{"compound": "Re2STe3", "space_group": "P-3m1, No. 164", "method": "HSE06", "remark": "doubtful: it includes the strain energy of another functional's geometry", "formation energy [eV per atom]": 0.10}
{"compound": "TaTi2Ru", "space_group": "P4/mmm, No. 123", "system": "on the lattice of ZrTi2Ru", "method": "r2SCAN+rVV10", "density of states within about 0.2 eV of the Fermi level [states/eV per atom]": 0.888, "mean Fermi velocity [10⁵ m/s]": 3.495}
{"compound": "NaLiZnSe2", "space_group": "P3m1, No. 156", "method": "PBEsol", "remark": "without LO-TO splitting", "highest zone-center phonon [cm⁻¹]": 388}
{"compound": "K2PbSe2O8", "space_group": "R-3m, No. 166", "system": "-0.8% biaxial strain in the (11-20) plane", "method": "r2SCAN", "volume [Å³ per atom]": 15.1}
{"compound": "MoPt3", "space_group": "P63/mmc", "method": "r2SCAN", "density of states within about 0.4 eV of the Fermi level [states/eV per atom]": 0.734}
{"compound": "HfFeIrIn", "space_group": "F-43m, No. 216", "system": "-2.4% biaxial strain in the (110) plane", "method": "r2SCAN", "density of states within about 0.2 eV of the Fermi level [states/eV per atom]": 0.152, "mean Fermi velocity [10⁵ m/s]": 2.172, "energy relative to the unstrained cell [meV/atom]": 24.37, "mean in-plane stress, positive in tension [GPa]": -10.69}
{"compound": "Hf3Si5", "space_group": "P-62m, No. 189", "method": "MS0", "formation energy [eV per atom]": -0.25}
{"compound": "CaInFeF6", "space_group": "P312, No. 149", "method": "SevenNet-l3i5 (machine-learned potential)", "lowest optical phonon at the zone centre (negative if imaginary) [cm⁻¹]": 47.13}